Computed values

monoclinic LaAsO$_{3}$(001) surface (space group P2$_{1}$/m), 12.1 Å thick layer | BLYP (remark: doubtful: it includes the strain energy of another functional's geometry) | surface energy: 0.34 J/m²
tetragonal IrNa$_{4}$O$_{4}$(001) surface (space group I4/m), 4.7 Å thick layer | MACE-MPA-0+D3(BJ) (machine-learned potential) | surface energy: 0.75 J/m²